We ran rev-vdW-DF2 on BHF2 adsorbed on Rh(100) (remark: some starts fell apart, so it may be short-lived) and found that its r$_{max}$(F–B), adsorbate-internal bonds is 1.33 angstrom and its adsorbate B–H bond length is 1.20 angstrom.